Simulation summary

1. triclinic LiPb5Cd2Te8 [P1, triclinic], far pair: vdW-DF3-opt1 calculated gap between filled and empty levels 0.000 eV
2. trigonal RbMnVCl6 [P312, trigonal]: DFT-PBEsol density of states within about 0.2 eV of the Fermi level 0.769 states/eV per atom, spin polarisation near the Fermi level 100 %, shear modulus (Hill average) 8.36 GPa, Young's modulus (Hill average) 21.92 GPa, elastic constant C11 40.10 GPa, elastic constant C12 16.97 GPa
3. triclinic ScSeS (110) [P-1, triclinic], 11.5 Å film: DFT-r2SCAN surface energy 0.7 J/m²
4. Cu2HgSnTe4 [I-42m], Ca substituting for Cu, 1 in 8: OFR2 (remark: doubtful: it includes the strain energy of another functional's geometry) substitution energy -1.9 eV
5. monoclinic SrSn2Te3 (010) [C2/m, monoclinic], 20.5 Å film: DFT-HSE06 electron affinity 4.6 eV
6. cubic MnN [Fm-3m, cubic]: DFT-r2SCAN (remark: not the ground state) density of states within about 0.4 eV of the Fermi level 0.474 states/eV per atom, spin polarisation near the Fermi level 14.23 %, largest spin moment on one atom 3.251 μB [measured: MnN (θ, tetragonally distorted rocksalt, I4/mmm): ordered moment = 3.3 μB (for Mn, 298 K, neutron powder diffraction)]
7. monoclinic MgZn3S4 (010) [Cm, monoclinic], 3.8 Å film: DFT-HSE06 surface energy 0.4 J/m²
8. Nb2Te [P4/nmm], neutral H interstitial, 24-atom cell: rVV10 density of states within about 0.4 eV of the Fermi level 0.694 states/eV per atom
9. SrRh6GeAs3 [P-6m2], Sn substituting for As, 1 in 9: r2SCAN+SOC (remark: doubtful: it includes the strain energy of another functional's geometry) substitution energy 0.6 eV
10. triclinic Ta2W3S10 [P1, triclinic]: EV93 density of states within about 0.4 eV of the Fermi level 0.315 states/eV per atom
11. rhombohedral TlGaF6 [R-3, rhombohedral], zinc atom occupying a gallium lattice site, 1 in 4: DFT (LDA) (remark: doubtful: it includes the strain energy of another functional's geometry) substitution energy 4.1 eV
12. rhombohedral ZrTi6Si4 [R-3m, rhombohedral]: DFT-PBEsol density of states within about 0.4 eV of the Fermi level 0.969 states/eV per atom
13. orthorhombic Pd3Au2Al [Cmmm, orthorhombic]: DFT-r2SCAN density of states within about 0.4 eV of the Fermi level 0.276 states/eV per atom
14. YIr2O6 [P-31m], (11-20) surface, 7.8 Å film: DFT-r2SCAN (remark: not the ground state; doubtful: the cells may differ in a second way, such as a distortion that only some of them made, so their differences needn't come from the stated change) largest spin moment on one atom 0.310 μB
15. hexagonal LiBeAs [P6_3mc, hexagonal], neutral arsenic monovacancy, 72-atom cell: N12-SX calculated widest gap near the Fermi level 1.155 eV, net spin moment of the cell 1 μB, largest spin moment on one atom 0.142 μB
16. tetragonal Mg7Sn [I4/mmm, tetragonal]: DFT-HSE06 (remark: doubtful: it includes the strain energy of another functional's geometry) formation energy -0.1 eV per atom
17. orthorhombic LuNiIn2 [Cmcm, orthorhombic]: DFT-r2SCAN formation energy -0.5 eV per atom
18. orthorhombic NbPtPd4 (100) [Cmmm, orthorhombic], 7.8 Å film: OFR2 calculated band gap 0.0 eV
19. TiWN2 [P3m1], (11-20) surface, 4.6 Å film: r2SCAN+D3(BJ) density of states within about 0.2 eV of the Fermi level 0.380 states/eV per atom
20. cubic CuBC4N4 [P-43m, cubic]: PBE0 calculated widest gap near the Fermi level 5.617 eV, calculated gap between filled and empty levels 5.617 eV
21. monoclinic W3Si5Ge [C2, monoclinic]: PET-OMAD-S (machine-learned potential) formation energy -0.3 eV per atom
22. cubic MoMn2Al [Fm-3m, cubic], neutral molybdenum monovacancy, 32-atom cell, from the pure elements: PET-OMat-S (machine-learned potential) formation energy 2.7 eV
23. orthorhombic MoAl2 (001) [Cmcm, orthorhombic], 5.5 Å film: r2SCAN+D3(BJ) density of states within about 0.2 eV of the Fermi level 0.789 states/eV per atom
24. tetragonal Sc2Ag3 (110) [I4/mmm, tetragonal], 9.8 Å film: DFT-HSE06 calculated band gap 0.0 eV
25. trigonal Mg3H4Si2O9 [P31m, trigonal], nanosheet, 1 layer: r2SCAN+D3(BJ) cleavage energy 0.6 J/m²
26. cubic Cu3ZnTe4 [P-43m, cubic], neutral copper-on-tellurium antisite, 32-atom cell: DFT-r2SCAN mean outward shift of the defect site's first shell of neighbours -0.229 Å, largest shift of a host atom 0.526 Å
27. rhombohedral Na2ScAgCl6 [R3, rhombohedral], neutral chlorine self-interstitial, 30-atom cell: DFT-r2SCAN net spin moment of the cell 1 μB, largest spin moment on one atom 0.284 μB
28. cubic Cd6SnO8 [Fm-3m, cubic], neutral oxygen self-interstitial, 30-atom cell: DFT-r2SCAN largest shift of a host atom 1.101 Å
29. Pd5Zn [P-62m], (10-10) surface, 12.3 Å film: MS-B86bl calculated band gap 0.0 eV
30. IrPtGe2 [P21/m], (001) surface, 18.6 Å film: DFT-HSE06 calculated band gap 0.0 eV
31. triclinic CdIn5Ga2As6Sb2 [P1, triclinic], close pair: DFT-PBEsol calculated gap between filled and empty levels 0.000 eV
32. monoclinic NaMgSO4F [C2/c, monoclinic]: DFT-PBEsol median energy of the optical transitions 12.62 eV